Computed values

At the RPBE level, a regular Si-O bond near the interface of SiO2 on Si(001) (0.7 Å into the amorphous SiO2 from interface 1, total charge 0, reaction: among the atoms of Si-O + H2O, a step that breaks O-H and forms Si-O and O-H) (remark: one path at one site in one model; a more direct path may be much lower; the reactants have a lower arrangement; not checked against measurements) shows an activation energy of the forward reaction of 0.97 eV.